DFT results

1. (0001)-oriented wurtzite-type Zn0.67Mg0.33O between N-terminated WN(0001) electrodes at zero bias, 8 cation planes thick, ordered alloy with zigzag chains of the rarer cation, NiAs-type WN strained to fit the film, abrupt single-domain model, at the interface that the polarization points away from: r2SCAN+rVV10 (remark: not checked against measurements; an electrode reconstructed) distance between the film's outermost cation plane and the first electrode plane 2.28 angstrom, interface-plane rumpling on the electrode side 0.09 angstrom, QTAIM charge per unit area on the closer half of the electrode -1.04 e/nm², average Bader charge of the film's outermost O atoms -1.15 e, maximum vertical offset Δz of the film's O from its outermost cations (positive toward the electrode) 0.83 angstrom
2. amorphous InGaO_x (In/Ga = 3/1), In atom (bonded to 6 O; 2.63 Å from the defect) at interstitial H (charge -1; as a hydroxyl; nearest metals Ga at 2.4 Å, In at 2.6 Å, In at 2.7 Å, In at 2.8 Å and In at 2.9 Å): r2SCAN meta-GGA (remark: not checked against measurements; a learned potential made the glass; metals trap two of the electrons, and in HSE06 such forms are almost never as stable as charge +1; includes a lasting rearrangement of the glass; without the cell's charged background, about 0.2 eV higher per unit of positive charge; with the core hole its sign may differ) initial-state chemical shift of the In 1s binding energy from its mean in the defect-free film -0.05 eV, initial-state chemical shift of the In 1s XPS binding energy from the same atom's defect-free value 0.12 eV
3. rock-salt MgO with 2 Ge for Mg and 2 Mg vacancies per 16 formula units, lowest-energy configuration located, stress-free, space-group symmetry P4/mmm, a_pc ≤ b_pc ≤ c_pc, clamped single domain at 0 K: DFT-LDA (remark: not checked against measurements; functionals disagree on whether it's polar; r2SCAN+rVV10 misses the rise in permittivity seen in real (Be,Mg)O films) effective dielectric constant along the a axis over a ±1 MV/cm field range 52.3, a-axis polarisation induced by a field of 1 MV/cm 4.54 μC/cm2, dielectric energy density under a field of 1 MV/cm applied along a 1.56 J/cm³
4. single H₂O (molecular or dissociated into 2 OH) in a-InGaO (In:Ga = 2:1), averaged over sites lining the voids: DD-PBE0 (remark: a learned potential made the glass; not checked against measurements, and a related check on crystals missed) relative energy of the two-OH form (intact molecule taken as zero) -0.61 eV
5. Lu7Pd2Te2 (Imm2), crystal structure from r2SCAN, cell edges a, c, b in order of increasing length: LAK G/A (ballistic) across (111) 0.415 ×10¹⁵ S/m²
6. W (tungsten) (Im-3m), [0-11]-oriented step edge, as found on vicinal surfaces inclined toward (100), on the (211) face, no reconstruction, monolayer-high, from the (833) vicinal surface with 10.0 Å wide terraces: RPBE on rescaled PBEsol geometries (remark: the same calculation in r2SCAN+rVV10 missed its lab check; depends on the convention for the terraces' area, here their perpendicular projection) formation energy per step-edge period 612 meV, step formation energy β per unit length 135.3 meV/Å
7. GaN in the flat-layer P6_3/mmc-type hexagonal structure (planarity imposed), with Zn on 8.33% and Si on 8.33% of cation sites, Ga40Zn4Si4N48 SQS supercell, one configuration, coherent with wurtzite (0001) at +2% biaxial strain: DFT (PBEsol) (remark: not checked against measurements) unit-cell edge length a 3.231 angstrom, lattice parameter c 4.822 angstrom
8. the first transition state in the aqueous cleavage of the Zn-Te bond of Zn(OH)(H2O)2-TeH (a cluster model of ZnTe) by HCl, 3 further explicit waters, etchant at 1 mol/L, its parts already together, a path on which the metal first binds the new group; at this point: Zn-Cl forms: ωB97M-V/SMD//B3LYP-D4 WBI(Zn–Te_leaving) 0.46, q_IAO(central Zn) 1.41 e, IAO-derived partial atomic charge on the Te being displaced -0.65 e, Wiberg bond index of the forming Zn–Cl bond 0.05
9. normal Hf-O bond in the near-interface region of HfO2 on GaAs(110), 1.8 Å into the amorphous HfO2 from interface 1, the upper (110) face of GaAs against HfO2, total charge 0, reaction: Hf-O + H2 → Hf-H + H-O: HISS (remark: one path at one site in one model; the reactants have a lower arrangement; not checked against measurements) forward barrier height 1.13 eV
10. HCHO(ads) → CH2(ads) + O(ads) on Mo(110) at a CH2CHCHCH2 precoverage of 1.8 nm⁻², surface cell area 1.12 nm²: r2SCAN+rVV10//rev-vdW-DF2 (remark: the same calculation in rev-vdW-DF2 missed its lab check on clean surfaces' barriers; the layer has a lower arrangement that the search missed) transition-state energy relative to the adsorbed reactant 0.50 eV, transition-state energy relative to the separately adsorbed products 2.28 eV, E_TS(covered) − E_TS(clean), both relative to the gas phase -0.01 eV
11. Au adatom on Mg(0001): DFT (PBEsol) (remark: the same calculation in r2SCAN+rVV10 missed its lab check on metal adatoms) adsorption energy referenced to the isolated gas-phase atom (negative if bound) -3.706 eV
12. Si(100)-(2×1):H with H–Si–Si–H dimers, surface Si atom (bonded to H and 2 Si; 0.1 Å above the adsorbate-free surface's top heavy atom) beside intact adsorbed NH2, coverage = 0.85/nm2: r2SCAN on r2SCAN+rVV10 geometries (remark: at best metastable, as a reacted form is lower; a bond of the surface opens) Bader charge on Si in the ground state 0.47 e, atoms-in-molecules (AIM) charge on Si with the core vacancy present and its charge counted -0.47 e, local spin moment m_s(Si) in the ground state 0.26 μB, Si atomic spin moment (core-hole state) 0.20 μB